Task: estimate the PBEsol result for a neutral Ta vacancy in ScZrTaO6 (space group P42nm) (36-atom cell).
Answer: total magnetic moment per cell 5 Bohr magnetons and maximum site-projected spin moment 0.953 Bohr magnetons

Task: estimate the AM05 result for NiTeO (space group P4/nmm, tetragonal).
Answer: density of states within about 0.4 eV of the Fermi energy 0.723 states/eV per atom